Computed values

compound	space group	case	theory	remark	result
wurtzite AlN with 16.7% Ca and 16.7% Zr on the cation sublattice	-	(0001) film, 0% epitaxial strain, one Al32Ca8Zr8N48 SQS supercell	HSE06 on r²SCAN+rVV10 geometries	this method missed its lab check	theoretical energy band gap (counting any defect levels) 2.67 eV
FeSi-type RuSi	P213	Co_i	DFT (r2SCAN)	-	Bader charge on Co for defect charge state q = +1 -1.25 e; Bader charge on Co for defect charge state q = -1 -1.42 e
4-layer stack of InSe in AbbA CaaC AccA CaaC stacking	-	sites labeled bottom to top, uppercase for anions and lowercase for cations	DFT (LDA)	not checked against measurements	a (constrained to the monolayer lattice constant a_ML) 3.951 angstrom; electrostatic potential offset between vacuum plateaus (top minus bottom) 9.9 mV; 2D electric polarization along the upward surface normal 0.088 pC/m
bare W(110)	-	reaction [C6H13S]* + HfCl4 → Cl* + [C6H13S]HfCl3 at a full inhibitor layer of hexanethiol (bound by HexSH → C6H13S* + ½ H2; 6.1 per nm²), less one molecule per cell,, 1.48 nm² cell, gas at 10 Pa	transition-state theory on optB88-vdW//r²SCAN+rVV10	not checked against measurements; from a constrained structure, not a true saddle; the reference layer relaxed to a lower form; the top may be a constrained point on the way into the layer; with estimated vibrations	log10 of the rate constant from the adsorbed state in s⁻¹ at 250 °C -10.9
a-In–Ga–Zn–O with cation ratio In:Ga:Zn = 2:1:2	-	Ga atom (bonded to 4 O at 1.81 to 1.88 Å), defect-free quenched configuration #2	HSE06 on r²SCAN geometries	such values missed their lab check; a learned potential made the glass	gallium-71 quadrupolar coupling C_Q -12.1 MHz
Ni single atom + 2 V_Se2 (adjacent columns) in free-standing 1H-WSe2 monolayer	-	-	RPBE on r²SCAN+rVV10 geometries	not checked against measurements; a trap on the path costs more to leave; assumes that the spin changes freely; leaving the opening costs more	through-sheet diffusion barrier from where the atom lands 1.30 eV
Pnma Rh2Si(010) with one adsorbed Cl atom per cell	-	surface unit cell of area 80 Å²	LAK + Boltzmann transport	the same calculation in r2SCAN missed its lab check on pure metals; a wider cell would probably scatter more	1 − p, with p the Fuchs specularity parameter (0 for specular reflection) 0.691; thickness-normalized surface resistivity contribution, Δρ·t per surface, thick film, current-direction average 16.55 μΩ cm nm; thickness-normalised excess resistivity Δρ·d for one surface of a thick film, current in the [100] direction 22.56 μΩ cm nm; thickness-normalised excess resistivity Δρ·d for one surface of a thick film, current in the [001] direction 10.53 μΩ cm nm; σ_diff per defect 18.6 Å²; rise in ρd above the clean-surface value, normalised to one defect per nm² 4.45 μΩ cm nm
Cu	Fm-3m	random distribution of Al on the Cu sublattice, concentration of 5.8 per 100 host sites	DFT-PBEsol	-	d_min(Al–Al) 2.70 angstrom; shortest Al–Cu distance 2.46 angstrom; d_min(Cu–Cu) 2.49 angstrom
Si(100)-(2×1), with one H on each dimer atom	-	C atom (in CH3; bonded to 3 H, and to Si of the surface) of reacted GaMe3 (split into C2H6Ga (on Si) and CH3 (on Si)), coverage 0.85 per nm²	r²SCAN ΔSCF on r²SCAN+rVV10 geometries	not checked against measurements; other products may be lower	C 1s BE shift relative to C coordinated to 3 H and one Ga in trimethylgallium (TMG) vapor -0.49 eV; initial-state part of the C 1s shift (relative to C bonded to 3 H and Ga in gaseous GaMe3) 1.34 eV; final-state (screening) part of the C 1s shift (relative to C bonded to 3 H and Ga in gaseous GaMe3) -1.83 eV
gaseous InCl2(OMe)	-	name: dichloro(methoxo)indium	B2GP-PLYP-D3(BJ)//ωB97X-D3(BJ)	not checked against measurements	first vertical ionization energy 10.49 eV; adiabatic ionization energy 9.63 eV; VEA 0.87 eV; EA_ad 2.10 eV; VDE (anion) 3.33 eV
the gas-phase dissociative ionization e⁻ + SnH3(OiPr) → SnH2(OiPr)⁺ + H + 2 e⁻	-	-	B2GP-PLYP-D3(BJ)//ωB97X-D3(BJ)	not checked against measurements	thermodynamic threshold (T = 0 K) 10.12 eV
gadolinium-doped wurtzite AlN (16.7% of cation sites)	-	(0001) film, +3% epitaxial strain, one Al40Gd8N48 SQS supercell	r²SCAN+rVV10	not checked against measurements	a lattice parameter 3.324 angstrom; lattice constant c 4.987 angstrom
InGaZnO4 (R3m) with Hf on 4% of the Ga sites (4.9×10²⁰ cm⁻³)	-	crystal with Ga and Zn in separate layers, periodic array of neutral dopants, at the undoped r2SCAN lattice, no spin-orbit coupling	DFT (r2SCAN)	the same calculation in HSE06 missed its lab check	Fermi energy E_F above the valence-band maximum (VBM) 2.551 eV; blue shift of the absorption edge 0.809 eV; optical m* for n-type carriers 0.359 m_0; unscreened Drude plasma energy 1.37 eV
CH3CH2C on δ-Ni2Si(100), Ni-terminated, in the b < a < c axis setting	-	-	rev-vdW-DF2	this method missed its lab check	formation energy w.r.t. CH4(g) + H2(g) 2.53 eV
second saddle point along the reaction path for Ge–Si bond rupture by HF in water-solvated GeH(SiH3)F-SiH3 (cluster model for SiGe)	-	3 further explicit waters, etchant at 1 mol/L, associative path; at this point: Ge-Si breaks and H transfer	B3LYP-D4/C-PCM	-	internuclear distance of the scissile Ge–Si bond to the leaving group 3.427 angstrom; imaginary frequency magnitude 407 1/cm
gadolinium-doped wurtzite Al0.67Sc0.33N (12.5% of cation sites)	-	zero stress, single Al26Sc16Gd6N48 SQS, homogeneous polarization switching via the nonpolar h-BN-like phase	DFT (LDA)	not checked against measurements	ferroelectric switching energy barrier 73.5 meV per formula unit; end-point energy difference of the switching path (final minus initial) at fixed dopant arrangement 10.3 meV per formula unit